{"compound": "Ta2O5", "space_group": "#12", "system": "point defect N_{O} (site 1 of 3), x_N = 5%", "method": "PBE0@PBE", "calculated gap between filled and empty levels [eV]": 2.598, "net spin moment of the cell [μB]": 1, "largest spin moment on one atom [μB]": 0.263}
{"compound": "HfSe2", "system": "point defect P_{Se} in a sheet, in-plane strain εxx = εyy = -0.8%, 7.14% P", "method": "HSE06", "calculated gap between filled and empty levels [eV]": 0.000}
{"compound": "Si3CGe2", "space_group": "#156", "method": "HSE03", "remark": "doubtful: the step to a band edge, which was taken from another method's bands, may not hold here", "calculated gap between filled and empty levels [eV]": 0.000}
{"compound": "WMo3Se3Te5", "space_group": "#156", "system": "point defect Mo_{Se}× (site 2 of 3), 36 atoms per supercell", "method": "rev-vdW-DF2", "remark": "doubtful: the moment doesn't fit the electron count, so bands are partly filled on this k-mesh", "calculated gap between filled and empty levels [eV]": 0.000}
{"compound": "ordered Cd0.75Zn0.25Se", "space_group": "#156", "system": "point defect As_{Se} (site 1 of 4), x_As = 25%", "method": "PBE", "calculated gap between filled and empty levels [eV]": 0.000}
{"compound": "Ge5Si3", "space_group": "P3m1", "system": "Sb substituting for Ge (site 4 of 5), 1 in 20", "method": "GFN1-xTB (tight binding)", "calculated gap between filled and empty levels [eV]": 0.000}
{"compound": "In2GaAlSb4", "space_group": "P3m1", "method": "PBE", "calculated gap between filled and empty levels [eV]": 0.000}
{"compound": "B1 YN", "system": "point defect Zr_{Y}, x_Zr = 12.5%", "method": "LDA", "calculated gap between filled and empty levels [eV]": 0.000}
{"compound": "SnPtS2Te2", "space_group": "#8", "system": "point defect Br_{Te} (site 3 of 3), 1 out of 8", "method": "PBEsol", "calculated gap between filled and empty levels [eV]": 0.000}
{"compound": "GeSi2", "space_group": "#156", "system": "point defect Va_{Si}× (site 8 of 8), 48 atoms per supercell", "method": "PBEsol", "calculated gap between filled and empty levels [eV]": 0.000}
{"compound": "SrHfCu10", "space_group": "P6/mmm", "system": "neutral Cu vacancy (site 3 of 3), 36-atom cell", "method": "r2SCAN", "calculated gap between filled and empty levels [eV]": 0.000}
{"compound": "ordered Sn0.125Ge0.875", "space_group": "#156", "system": "point defect Va_{Ge}× (site 4 of 7), 32 atoms per supercell", "method": "PBEsol", "calculated gap between filled and empty levels [eV]": 0.000}
{"compound": "ordered In0.5Ga0.5Sb", "space_group": "#156", "method": "LDA (VWN)", "calculated gap between filled and empty levels [eV]": 0.000}
{"compound": "InGaAsSb", "space_group": "#25", "system": "point defect Si_{Ga}, 1 out of 8", "method": "PBE+D3", "calculated gap between filled and empty levels [eV]": 0.000}
{"compound": "TlAlPAs", "space_group": "R3m", "system": "Sn substituting for Tl (next to 1 As and 3 P), 1 in 8", "method": "PBE", "calculated gap between filled and empty levels [eV]": 0.000}
{"compound": "Cd2Hg2SeTe3", "space_group": "R3m", "system": "In substituting for Hg (next to 4 Te), 1 in 8", "method": "PBE+D3", "calculated gap between filled and empty levels [eV]": 0.000}
{"compound": "CsK3Hg4Sb4", "space_group": "P2/m", "system": "In substituting for Hg (site 1 of 2), 25% In", "method": "SCAN", "calculated gap between filled and empty levels [eV]": 0.000}
{"compound": "TlGaSSe", "space_group": "#187", "system": "point defect Pb_{Ga}, x_Pb = 25%", "method": "r2SCAN+rVV10", "calculated gap between filled and empty levels [eV]": 0.000}
{"compound": "ordered Sn0.25Si0.75", "space_group": "#160", "system": "point defect Sb_{Si} (next to 3 Si and 1 Sn), 1 out of 21", "method": "rev-vdW-DF2", "calculated gap between filled and empty levels [eV]": 0.000}
{"compound": "2H-MoTe2", "space_group": "#194", "system": "point defect P_{Te}, 1 out of 16", "method": "revTPSS", "calculated gap between filled and empty levels [eV]": 0.000}
{"compound": "In3GaP2As2", "space_group": "#115", "system": "point defect Si_{Ga}, 1 out of 4", "method": "rev-vdW-DF2", "calculated gap between filled and empty levels [eV]": 0.000}
{"compound": "ordered Si0.5Ge0.25Sn0.25", "space_group": "#115", "system": "point defect Al_{Si}, 1 out of 16", "method": "optB86b-vdW", "calculated gap between filled and empty levels [eV]": 0.000}
{"compound": "MoSeTe", "space_group": "#187", "system": "point defect Cr_{Mo} (next to 3 Se and 3 Te), x_Cr = 25%", "method": "PBE", "remark": "doubtful", "calculated gap between filled and empty levels [eV]": 0.000}
{"compound": "ordered PbS0.25Se0.75", "space_group": "#123", "method": "PBEsol", "calculated gap between filled and empty levels [eV]": 0.125, "calculated widest gap near the Fermi level [eV]": 0.254}
{"compound": "Se", "space_group": "C2", "system": "As substituting for Se (site 2 of 2), under +2% of biaxial strain in the (11-20) plane, 1 in 24", "method": "PBE", "calculated gap between filled and empty levels [eV]": 0.000}
{"compound": "Sb2STe2", "space_group": "R3m", "system": "As substituting for Te (3-fold site), 25% As", "method": "r2SCAN+rVV10", "calculated gap between filled and empty levels [eV]": 0.000}
{"compound": "K2PtC2", "space_group": "P-3m1", "system": "B substituting for C, 8.33% B", "method": "PBEsol", "calculated gap between filled and empty levels [eV]": 0.000}
{"compound": "Y3Sc4InN8", "space_group": "#47", "method": "PBE", "calculated gap between filled and empty levels [eV]": 0.218}
{"compound": "Ga2AlN3", "space_group": "#156", "system": "point defect C_{N} (next to 4 Ga), +4.5% biaxial strain in the (0001) plane (cubic {111}), 1 in 12 substituted", "method": "PBE0", "calculated gap between filled and empty levels [eV]": 0.000}
{"compound": "SnGe9Si2", "space_group": "#156", "system": "point defect Ga_{Sn}, 1 out of 4", "method": "PBEsol", "remark": "doubtful: the moment doesn't fit the electron count, so bands are partly filled on this k-mesh", "calculated gap between filled and empty levels [eV]": 0.000}
{"compound": "zinc-blende HfC", "system": "point defect Va_{Hf}×, 32 atoms per supercell", "method": "vdW-DF-cx", "calculated gap between filled and empty levels [eV]": 0.000}